orthorhombic WMo3S8 (space group No. 25) was studied in PBE+D3(BJ), where its ΔEf equals -1.00 eV per atom.